We ran HISS on a pair made of a vacant oxygen site and hafnium-site calcium in monoclinic HfO2 [P2_1/c, monoclinic] (O site, CN = 3 (Hf), d_avg = 2.08 Å, M = 0 μB (q = 0), 1 μB (q = -1), metastable at q = -1) (remark: from an extrapolated curve; such barriers missed their lab check, and real ones can be far lower) and found that its classical capture barrier from the configuration-coordinate curves (electron capture at charge 0) is 0.00 eV.

We ran HSE06 on a pair made of a vacant oxygen site and oxygen-site nitrogen in β-Ga2O3 [C2/m, monoclinic] (O sites with 4 Ga ligands, mean bond length 2.01 Å, and 4 Ga ligands, mean bond length 2.01 Å, net spin moment 1 μB when the charge is +2 and 0 μB when it is +1, metastable geometry at charge +2) (remark: such barriers missed their lab check, and real ones can be far lower) and found that its classical capture barrier from the configuration-coordinate curves (electron capture at charge +2) is 0.52 eV and its Marcus capture barrier (electron capture at charge +2) is 0.52 eV.

We ran HISS on oxygen-site arsenic in α-Al2O3 (net spin moment: 1 μB for charge 0, 0 μB for charge -1) (remark: such barriers missed their lab check, and real ones can be far lower) and found that its classical capture barrier from the configuration-coordinate curves (electron capture at charge 0) is 1.73 eV and its Marcus capture barrier (electron capture at charge 0) is 1.75 eV.

We ran HISS on a pair made of a nitrogen self-interstitial and gallium-site iron in GaN (total magnetic moment 3 μB for q = +1 and 4 μB for q = 0, metastable configuration at q = +1) (remark: may be a broken-symmetry spin state; the carrier changes its orbital on the way; from an extrapolated curve; such barriers missed their lab check, and real ones can be far lower) and found that its classical capture barrier from the configuration-coordinate curves (electron capture at charge +1) is 0.51 eV.